First-principles data

Q: What does ωB97X-D3(BJ) give for gaseous Pt(OH)(acac)⁻ (doublet, anion of: (acetylacetonato)(hydroxo)platinum)?
A: The Hirshfeld charge on Pt is 0.00 e, the q_Hirshfeld(OH) is -0.42 e, the total Hirshfeld charge of the acac fragment is -0.58 e, the Hirshfeld spin density on Pt is 0.83, the Hirshfeld spin population on the hydroxo ligand is 0.06 and the acetylacetonato ligand Hirshfeld spin population is 0.11.

Task: estimate the PBEsol result for a 3-atom Ir nanocluster on Mo(110) with O occupying threefold hollows in a (2×1) superstructure at 50% of a monolayer (minimum-energy geometry found, adsorbate–surface reaction allowed) (remark: the same calculation in r2SCAN+rVV10 missed its lab check; may include a change of the surface itself; it reacts with the surface, and a lower structure may well be missing).
Answer: average adatom–adatom binding energy per atom of the cluster, isolated-adatom reference (positive = attractive) 0.62 eV